Simulation summary

[DFT-PBEsol] tantala (Ta₂O₅) (Cmmm), (001) plane strained biaxially by +1%: energy relative to the unstrained cell = 4.632 meV/atom, mean in-plane stress, positive in tension = 5.626 GPa
[PET-OMAD-S+D3(BJ) (machine-learned potential)] delafossite YCuO2 (R-3m), +0.8% biaxial strain in the (0001) plane: energy relative to the unstrained cell = 1.207 meV/atom, mean in-plane stress, positive in tension = 1.605 GPa
[DFT-PBEsol] orthorhombic copper zinc silicon sulfide, (001) plane strained biaxially by +1.5%: energy relative to the unstrained cell = 4.197 meV/atom, mean in-plane stress, positive in tension = 2.512 GPa
[PET-OMat-S (machine-learned potential)] zinc-blende mercury telluride, (110) plane strained biaxially by +0.5%: energy relative to the unstrained cell = 0.458 meV/atom, mean in-plane stress, positive in tension = 0.382 GPa
[DFT (r2SCAN)] stannite copper cadmium tin selenide (I4̄2m), biaxially strained by -3.6% in the (100) plane, cell otherwise fixed: energy relative to the unstrained cell = 27.95 meV/atom, mean in-plane stress, positive in tension = -5.498 GPa
[DFT (LDA)] HfPtSi (F4̄3m), -1% [001] uniaxial strain: energy relative to the unstrained cell = 0.857 meV/atom, uniaxial stress, positive in tension = -1.505 GPa
[DFT (r2SCAN)] NiAs-type BaO (P63/mmc), -2% biaxial strain in the (11-20) plane: energy relative to the unstrained cell = 6.795 meV/atom, mean in-plane stress, positive in tension = -2.635 GPa
[DFT (r2SCAN)] lithium peroxide (LiO) (P4₂/mnm), -1.6% [100] uniaxial strain: energy relative to the unstrained cell = -0.049 meV/atom, uniaxial stress, positive in tension = 0.093 GPa